* ScInS3 [Cmc2_1, no. 36], (0 1 0) slab: r2SCAN+rVV10 VBM depth below vacuum 6.7 eV
* Ba3ZnO4 [R-3c, no. 167], (0001) slab: r2SCAN+rVV10 VBM depth below vacuum 3.2 eV
* CaBeTe2 [I-42d, no. 122], (1 0 2) slab: r²SCAN VBM depth below vacuum 5.2 eV
* SrZrN2 [R-3m, no. 166], (10-14) slab: r²SCAN VBM depth below vacuum 3.0 eV
* Zn3GaAlO6 [R3m, no. 160], (11-20) slab: r²SCAN VBM depth below vacuum 6.1 eV
* CaHgSn2P4 [I-4, no. 82], (1 0 0) slab: r2SCAN+rVV10 VBM depth below vacuum 5.0 eV
* RbCd4As3 [R-3m], (10-14) surface: r²SCAN VBM depth below vacuum 3.8 eV
* Tl2TiO3 [Pnma, no. 62], (1 0 1) slab: r²SCAN VBM depth below vacuum 4.8 eV
* NiSiO3 [C2/c, no. 15], (1 1 0) slab: r2SCAN+U VBM depth below vacuum 7.3 eV
* VSb3O7 [P-1, no. 2], (-1 1 1) slab: r2SCAN+rVV10 VBM depth below vacuum 6.4 eV
* SrCrReO6 [P312, no. 149], (0001) slab: r²SCAN VBM depth below vacuum 3.1 eV
* calcium ferrite-type SrIn2O4, (1 0 0) slab: r²SCAN VBM depth below vacuum 3.4 eV